Simulation summary

Within r²SCAN+rVV10, orthorhombic perovskite barium hafnium sulfide(010) surface (remark: may be polar) is found to have a surface energy of 0.78 J/m².